SiO2 (amorphous, Si:OH = 6:1, model formula Si36O75H6), reaction Si-OH + H2 → Si-H + H2O of one molecule with one Si-OH bond, at one 1.61 Å bond picked as typical, with the attacked Si bonded to 4 O, and the leaving O to 1 H and 1 Si at an angle of 127° to the bond, in the product | r²SCAN+rVV10 (remark: the glass is a bond-switching model) | Si(attacked)–H(attacking, from the molecule) distance 1.47 Å
amorphous Si40C44H60 (SiC:H, [H] = 42 at.%), reaction Si-CH3 + H2 → Si-H + CH4 of one molecule with one Si-CH3 bond, at one 1.88 Å bond picked as typical, with the attacked Si bonded to 4 C, and the leaving C to 3 H and 1 Si at angles of 106°, 108° and 120° to the bond, in the product | r²SCAN+rVV10 (remark: the glass is a bond-switching model) | Si(attacked)–H(attacking, from the molecule) distance 1.50 Å
OSG (SiCOH) with one methyl group per three Si atoms (modeled as Si30C10O55H30), reaction Si-CH3 + H2 → Si-H + CH4 of one molecule with one Si-CH3 bond, product state for one representative 1.84 Å Si–C bond, attacked Si initially coordinated by 3 O and 1 C, leaving C by 3 H and 1 Si at 111°, 111° and 111° to that bond | r²SCAN+rVV10 (remark: the glass is a bond-switching model) | Si(attacked)–H(attacking, from the molecule) distance 1.47 Å
porous organosilica glass (SiCOH) with Me/Si = 2/3 (simulation cell: Si27C18O45H54), reaction Si-CH3 + H2 → Si-H + CH4 of one molecule with one Si-CH3 bond, product state for one representative 1.84 Å Si–C bond, attacked Si initially coordinated by 3 O and 1 C, leaving C by 3 H and 1 Si at 111°, 111° and 111° to that bond | r²SCAN+rVV10 (remark: the glass is a bond-switching model) | Si(attacked)–H(attacking, from the molecule) distance 1.47 Å
a-Si:H with 10 at.% H (H12Si108 model), reaction Si-H + H2 → Si-H + H2 of one molecule with one Si-H bond, at one 1.5 Å bond picked for a low transition state, with the attacked Si bonded to 1 H and 3 Si, and the leaving H to 1 Si, in the product | r²SCAN+rVV10 (remark: a learned potential made the glass) | Si(attacked)–H(attacking, from the molecule) distance 1.50 Å